DFT results

V6MoRh (Cmmm, no. 65); r2SCAN meta-GGA; bulk modulus K 223 GPa
SrCaAg2Bi2 (P3m1, no. 156); r2SCAN+rVV10; bulk modulus K 47 GPa